Simulation summary

tetragonal AlCMnSc<sub>2</sub> (space group No. 123) was studied in DFT-r2SCAN, where its electronic density of states at the Fermi level N(E<sub>F</sub>) equals 0.27 per eV per atom. BaRh6Si4 (space group P-6m2) was studied in DFT-r2SCAN, where its unscreened intraband plasma energy equals 3.09 eV, its lowest of the three principal unscreened plasma energies equals 2.97 eV, its lowest plasmon frequency equals 20.47 eV, its solar absorptance of an opaque sample equals 45 %, its daylight transmittance of a 10 nm film equals 20 % and its width of the photon-energy range with hyperbolic dispersion equals 0.00 eV.